Calculated properties

HfNbTi (space group C2/m)
functional: r²SCAN
Im ε_inter at ħω = 3 eV: 18
Im ε_inter at ħω = 5 eV: 8.9

Au2Zn2Al (space group Cmc21)
functional: r²SCAN
average Au Bader charge: -1.36 e
average Zn Bader charge: 0.42 e
average Al Bader charge: 1.87 e